{"formula": "Al", "xc": "r2SCAN", "density of states within about 0.2 eV of the Fermi level [states/eV per atom]": 0.348, "mean Fermi velocity [10⁵ m/s]": 15.40, "shear modulus (Hill average) [GPa]": 45.68, "Young's modulus (Hill average) [GPa]": 117.8, "elastic constant C11 [GPa]": 146.1, "elastic constant C12 [GPa]": 67.04, "measured": "shear modulus 26.1 GPa (fcc, polycrystal), Young's modulus 69 GPa (bulk), C11 108 GPa (fcc, single crystal, 298 K), C12 62 GPa (fcc)"}